DFT results

1. substitutionally Ge-doped Σ5 (310)[001] symmetric tilt GB in fcc Cu, Ge boundary coverage Γ = 1/(0.20 nm²), extension normal to the boundary at 0 K with the in-plane lattice clamped, bicrystal with 40 sites, least width 3.6 Å and 12 Å between adjacent boundaries: r²SCAN (remark: not checked against measurements) change in the ideal tensile strength from the clean boundary's -21.0 %